DFT results

At the r2SCAN molecular dynamics level, one impact of a neutral 25 eV Ar atom on bare α-quartz SiO₂(0001), siloxane-reconstructed (incident along the normal, aimed at a point 0.1 Å from the highest Si atom, on a line that passes 1.57 Å from O at the top and 1.51 Å from O 0.1 Å below the top, slab at 0 K, depths below the host's highest atom, negative above it) (remark: one trajectory, not a mean) shows a projectile nearest-neighbour distance after 57.5 fs of 3.26 angstrom and a projectile nearest-neighbour distance after 74 fs of 3.71 angstrom.